Simulation summary

According to rev-vdW-DF2, SbAs3Se6 (P21/m) (-0.8% uniaxial strain along [100]) has an atomic volume of 25 Å^3/atom.

According to rVV10, C3F3BrN2S3 (P21/m) has an atomic volume of 18 Å^3/atom.

According to HSE, monoclinic Fe$_3$Pd$_8$ (C2/m) has an atomic volume of 15 Å^3/atom.

At the r²SCAN level, orthorhombic Sc$_2$HfNiCu$_2$Al$_3$ (Amm2) (+2.4% biaxial strain in the (001) plane) shows an atomic volume of 17 Å^3/atom.